Simulation summary

ScAuC (P63mc) by revPBE => CBM effective mass 0.40 m_e
zincblende zinc(II) sulfide by TPSS => CBM effective mass 0.18 m_e; vs observed: electron mass = 0.34 m_e (cubic)
Ca3MgS4 (Pm-3m) by PBEsol => CBM effective mass 0.25 m_e
ScAlN2 (P3m1), constrained to the GaAlN2 lattice by PBEsol => CBM effective mass 0.74 m_e
B2AlN3 (I-4m2) by PBEsol => CBM effective mass 0.43 m_e
rocksalt rubidium hydride by LDA => CBM effective mass 0.43 m_e
rock-salt SrS (Fm-3m) by PBEsol => CBM effective mass 0.40 m_e
InAlP2 (P3m1), -3% equibiaxial strain in (0001) by SCAN => CBM effective mass 0.35 m_e